Hf6Ni16Ge7 (Fm-3m): calculated and measured properties

Lattice constant a
- calculated, GGA-PBE: 11.59 Å
- calculated, GGA-PBEsol: 11.46 Å
- expt.: 11.606 Å (Mg6Cu16Si7 type)